Simulation summary

Within r2SCAN, K2Cd2PbAs (potassium cadmium lead arsenide) [P4mm, #99] is found to have a room-temperature resistivity of 34.5 μΩ-cm.
Tl2MnVI6 (thallium manganese vanadium iodide) [Fm-3m, #225] was studied in r2SCAN+rVV10, averaged at 300 K, where its mean hole effective mass mh* equals 3.29 mₑ.
Sr3Tl13 [Im-3m] was studied in PBEsol, where its ρ equals 10.48 g/cm^3 and its DOS at EF equals 0.53 per eV per atom.
MgGa2Br8 [C2/m] was studied in r2SCAN+rVV10, where its net magnetic moment μ equals 0.00 Bohr magnetons per atom.
NaLiMg2F6 (sodium lithium magnesium fluoride) [R3, #146] was studied in PBEsol (remark: without LO-TO splitting), where its maximum zone-center phonon frequency (no LO-TO splitting) equals 489 cm-1.
Within PBEsol, Sr2RhHg [Fm-3m] (wavelength: 633, thickness: 10) is found to have a b* color value (+ yellow, − blue) of 7, a chroma C* of 7, a fraction of incident solar radiation absorbed by a flat surface of 38 %, a visible light transmission (VLT) at 10 nm film thickness of 36 %, a width of the hyperbolic energy window of 0.00 eV and a reflectivity difference ΔR between polarisations at λ = 633 nm of 0 points.
Within DD-RSH-CAM with spin-orbit coupling, CsH (cesium hydride) [Pm-3m, #221] is found to have a calculated lowest direct band-to-band transition energy minus band gap in DD-RSH-CAM of 0.00 eV.
Within r2SCAN, CaZr2TiN4 (calcium zirconium titanium nitride) [Cmmm, #65] is found to have a mean atomic volume of 11.8 A^3/atom.
LiZn4P3 [R-3m] was studied in HSE06, where its calculated VBM–CBM gap equals 1.14 eV.
Within PBEsol, intermetallic NaAu [R-3m, #166] is found to have a net magnetic moment μ of 0.00 Bohr magnetons per atom.
Within r2SCAN, GeP4Sr2 [I-42d, #122] is found to have an electron band mass of 1.11 mₑ.
Within anisotropic Eliashberg theory in PBEsol, ScBeSi (scandium beryllium silicide) [P-6m2, #187] is found to have a superconducting critical temperature Tc (anisotropic Migdal–Eliashberg) of 0.0 K.